When the (31-1) surface of CoF3 [C2/c] (ending in 2 F over F) is calculated with r2SCAN+U, the vertical relaxation of surface fluorine (negative towards the centre of the slab) is 0.44 angstrom.
We ran r2SCAN on a pair of Ir_Sn and Sn_Ir antisite defects in cubic IrSn2 [Fm-3m, No. 225] (charge: 0) and found that its defect formation energy E_form of a closely spaced antisite pair is 2.79 eV.
We ran HSE06 on chlorine at the oxygen position in monoclinic fergusonite LuNbO4 (Wyck. 8f, x/a = 0.17, y/b = 0.29, z/c = 0.66) (remark: further charges may be stable) and found that its charge-state transition level (+1/0) referenced to the VBM is 3.90 eV, its charge-state transition level (+1/0) under the CBM is 1.32 eV, its charge-state transition level (0/−1) referenced to the VBM is 3.96 eV and its charge-state transition level (0/−1) under the CBM is 1.27 eV.
When the orthorhombic Cu3Sn(110) surface [Cmcm, No. 63] (Cu termination above Cu, Sn, Cu and Cu and, on the other side, Sn termination above Cu and Cu) is calculated with r2SCAN, the mean specific surface energy is 1.11 J/m^2 and the average tensile surface stress (τ11 + τ22)/2 is 1.4 N/m.
When fluorine at the sulfur position in monoclinic Ag2CdSiSe2S2 [C2, No. 5] is calculated with r2SCAN with HSE06 band edges, the PL band width W(300 K) for hole capture by the -1 state is 0.30 eV.
We ran r2SCAN with HSE06 band edges on a native oxygen interstitial in monoclinic Sr3W2O9 [C2/c, No. 15] and found that its charge-state transition level (0/−2) referenced to the VBM is 2.09 eV and its charge-state transition level (0/−2) under the CBM is 2.21 eV.
When Ru at infinite dilution in B20 CoSi is calculated with r2SCAN (remark: it replaces Co), the heat of solution ΔH_sol at the solubility limit is 0.49 eV and the volume change is 5.8 Å³ per solute atom.
When N on Te's site in Cd2ZnTe3 [Cc] (site 4a at 0.12 0.43 0.36, in the growth that favours it most) is calculated with r2SCAN+rVV10 with HSE06 band edges, the formation energy E_f of the defect with charge +1 for a Fermi level at the top of the valence band is 3.98 eV, the formation energy E_f of the defect with charge 0 for a Fermi level at the top of the valence band is 3.21 eV and the formation energy E_f of the defect with charge -1 for a Fermi level at the top of the valence band is 3.27 eV.
When the (001) surface of Sr8Cu3In4N5 [Immm] (ending in CuN (out of CuIn2N) over 2 Sr) is calculated with r2SCAN, the E_vac − EF is 3.90 eV.
When a silicon vacancy defect in orthorhombic SrSi6N8 [Imm2, No. 44] (4d site at (0, 0.37, 0.49)) is calculated with HSE06, the charge-state transition level (+1/−1) referenced to the VBM is 1.09 eV, the charge-state transition level (+1/−1) under the CBM is 3.37 eV, the charge-state transition level (−1/−2) referenced to the VBM is 1.64 eV, the charge-state transition level (−1/−2) under the CBM is 2.81 eV, the charge-state transition level (−2/−3) referenced to the VBM is 2.88 eV and the charge-state transition level (−2/−3) under the CBM is 1.58 eV.
When Ga on Ti's site in Al4TiO8 [C2/m] is calculated with r2SCAN with HSE06 band edges (remark: further charges may be stable), the zero-phonon line energy E_ZPL for capture of an electron by the defect with charge 0 is 2.57 eV, the reorganisation energy λ for electron capture by a centre of charge 0 is 1.32 eV, the average phonon energy ⟨ħω⟩ for electron trapping at a defect of charge 0 is 70 meV, the Huang–Rhys factor (lower bound) for electron capture in the 0 charge state is 18.8, the classical electron capture barrier for charge state 0 is 0.30 eV and the PL peak position for radiative electron capture by the 0 charge state is 1.26 eV.
We ran r2SCAN on the monoclinic LiLa2SbO6(10-1) surface [P2_1/c, No. 14] (O termination above O and O, from the bulk band edges) and found that its CBM depth below vacuum is 1.55 eV.